Calculations on tetragonal BaSr2Zr3O9 (No. 123) with DFT (PBEsol) yield a harmonic mean of the directional hole effective masses of 1.292 mₑ. Calculations on a two-dimensional structure of WSSe (+2% uniaxial strain along a shortest lattice vector) with GLLB-SC (remark: doubtful) yield a harmonic mean of the directional hole effective masses of 0.393 mₑ. Calculations on trigonal TiSiC2 (No. 156) (-1.5% biaxial strain in the (11-20) plane) with DFT (PBEsol) yield a harmonic mean of the directional hole effective masses of 0.615 mₑ, a strain energy per atom of 6.489 meV atom⁻¹ and a mean biaxial stress (tension positive) of -5.500 GPa. With PBE+D3(BJ), we obtain for rhombohedral ordered Sn1.5Ge1.5N4 (No. 166) (+1.5% biaxial strain in the (0001) plane) (remark: doubtful) a harmonic mean of the directional hole effective masses of 1.072 mₑ. With AM05, we obtain for monoclinic SnSi2O6 (No. 5) a harmonic mean of the directional hole effective masses of 2.931 mₑ. Calculations on rhombohedral Sc2ZnO4 (No. 160) with DFT (PBEsol) yield a harmonic mean of the directional hole effective masses of 1.022 mₑ. Calculations on tetragonal Cd4CCl4 (No. 139) with r2SCAN meta-GGA yield a harmonic mean of the directional hole effective masses of 1.443 mₑ. Calculations on tetragonal In2GaAl3P6 (No. 115) (-3% biaxial strain in the (110) plane) with optB88-vdW yield a harmonic mean of the directional hole effective masses of 0.266 mₑ. Calculations on LiMgBO3 (C2/c) with DFT-LDA (remark: doubtful) yield a harmonic mean of the directional hole effective masses of 2.086 mₑ. Calculations on trigonal ZnSiN2 (No. 156) (+2% uniaxial strain along [0001], other dimensions held) with DFT (PBE) yield a harmonic mean of the directional hole effective masses of 0.538 mₑ, a strain energy per atom of 4.276 meV atom⁻¹ and a σ_uniaxial (tensile > 0) of 6.794 GPa. With DFT (PBEsol), we obtain for orthorhombic Al2SnO5 (No. 63) (-0.8% biaxial strain in the (001) plane) (remark: doubtful) a harmonic mean of the directional hole effective masses of 2.246 mₑ. Calculations on trigonal ordered Hf0.75Ti0.25S2 (No. 164) with LDA (VWN) yield a harmonic mean of the directional hole effective masses of 0.733 mₑ. With PBE+D3, we obtain for monoclinic Si2CO6 (No. 5) (+2% uniaxial strain along [010]) a harmonic mean of the directional hole effective masses of 2.623 mₑ. With RPBE+D3, we obtain for tetragonal GeF4 (No. 139) (at 2 GPa) a harmonic mean of the directional hole effective masses of 2.579 mₑ. Calculations on monoclinic In3Ga2AlP6 (No. 8) (on the lattice of In3Ga2AlAs6) with DFT (PBE) (remark: doubtful: the gap is so narrow that the bands may be inverted) yield a harmonic mean of the directional hole effective masses of 0.080 mₑ. With DFT (PBE), we obtain for SrPbZrTiO6 (Pmm2) (+3% uniaxial strain along [001]) a harmonic mean of the directional hole effective masses of 0.579 mₑ, a strain energy per atom of 1.407 meV atom⁻¹ and a σ_uniaxial (tensile > 0) of 1.056 GPa. With DFT (PBE), we obtain for NaHZnP2O7 (P-1) (-3% uniaxial strain along [100]) (remark: doubtful) a harmonic mean of the directional hole effective masses of 2.968 mₑ. Calculations on cubic SnS2 (No. 227) (+1.6% uniaxial strain along [111]) with DFT (PBEsol) yield a harmonic mean of the directional hole effective masses of 0.818 mₑ, a strain energy per atom of 1.406 meV atom⁻¹ and a σ_uniaxial (tensile > 0) of 1.278 GPa. With DFT (PBE), we obtain for monoclinic PbSi5N8 (No. 6) (remark: doubtful) a harmonic mean of the directional hole effective masses of 1.982 mₑ. Calculations on tetragonal TiWO5 (No. 107) with DFT (PBEsol) (remark: doubtful) yield a harmonic mean of the directional hole effective masses of 1.367 mₑ. Calculations on tetragonal Sr2HfZrO6 (No. 127) with DFT (PBEsol) (remark: doubtful) yield a harmonic mean of the directional hole effective masses of 0.827 mₑ. Calculations on zincblende AlAs (No. 216) (-0.8% biaxial strain in the (110) plane) with DFT (PBEsol) yield a harmonic mean of the directional hole effective masses of 0.236 mₑ. Calculations on cubic MgCdAl4O8 (No. 216) with DFT (PBE) (remark: doubtful) yield a harmonic mean of the directional hole effective masses of 1.062 mₑ. With DFT (PBE), we obtain for LiCrC2O6 (R32) (remark: doubtful) a harmonic mean of the directional hole effective masses of 5.023 mₑ and a maximum spin magnetic moment on a single atom of 2.856 μB. Calculations on orthorhombic RbBaI3 (No. 62) with DFT (PBE) (remark: doubtful) yield a harmonic mean of the directional hole effective masses of 0.995 mₑ. With DFT (PBEsol), we obtain for cubic ordered Mg0.75Zn0.25O (No. 221) (+0.75% shear strain between [001] and [110]) (remark: doubtful) a harmonic mean of the directional hole effective masses of 0.941 mₑ. Calculations on orthorhombic Ba2ZrGeO6 (No. 38) (on the lattice of Pb2ZrGeO6) with r²SCAN+rVV10 yield a harmonic mean of the directional hole effective masses of 1.769 mₑ, a G_Hill of 82.92 GPa, a Hill-averaged Young's modulus of 208.2 GPa, a ν_VRH of 0.256 and a longitudinal wave velocity of the polycrystalline aggregate of 6.202 km s⁻¹. Calculations on tetragonal SrZrO3 (I4/mcm) (-0.8% uniaxial strain along [001]) with BLYP yield a harmonic mean of the directional hole effective masses of 2.323 mₑ, a strain energy per atom of 0.788 meV atom⁻¹ and a σ_uniaxial (tensile > 0) of -2.200 GPa. With DFT (PBEsol), we obtain for monoclinic SnMgGe2N4 (No. 8) a harmonic mean of the directional hole effective masses of 0.802 mₑ. With DFT-LDA, we obtain for tetragonal Pb2HfZrO6 (No. 123) (remark: doubtful) a harmonic mean of the directional hole effective masses of 1.615 mₑ. Calculations on cubic Rb2SiF6 (No. 225) (-0.5% uniaxial strain along [001]) with DFT (PBEsol) (remark: doubtful) yield a harmonic mean of the directional hole effective masses of 8.015 mₑ. With PBE+D3, we obtain for monoclinic Zn2Ge2AsP3 (No. 5) (at 4.5 GPa) a harmonic mean of the directional hole effective masses of 0.195 mₑ.